First-principles data

When a tantalum dopant on an aluminum site (Ta_{Al}) in ordered In0.5Al0.5P [P-4m2] is calculated with DFT (r2SCAN), the r_min(Ta–P), charge state q = +1 is 2.43 Å, the off-center displacement of Ta (charge state +1) is 0.01 Å, the r_min(Ta–P), charge state q = 0 is 2.45 Å and the off-center displacement of Ta (charge state 0) is 0.01 Å.